Calculated properties

Calculations on ZnHf<sub>2</sub>Zr<sub>3</sub>Ta<sub>2</sub>O<sub>16</sub> (P1) with DFT (r2SCAN) yield a density of 8.26 g/cm³, an energy above competing phases of 42 meV/atom and a cohesive energy of 7.22 eV/atom. With DFT (r2SCAN), we obtain for Zr<sub>3</sub>Nb<sub>2</sub> (R-3m) a density of 7.26 g/cm³, an energy above competing phases of 91 meV/atom, a cohesive energy of 5.90 eV/atom and a states at Fermi level of 1.48 per eV per atom. With DFT (r2SCAN), we obtain for Nd<sub>2</sub>CoGe<sub>2</sub> (C2/m) a density of 7.47 g/cm³, an energy above competing phases of 54 meV/atom and a states at Fermi level of 0.51 per eV per atom. Calculations on Ba<sub>2</sub>Pd (P4<sub>2</sub>/mnm) with DFT (r2SCAN) yield a density of 4.69 g/cm³, an energy above competing phases of -20 meV/atom, a cohesive energy of 3.18 eV/atom and a states at Fermi level of 0.33 per eV per atom.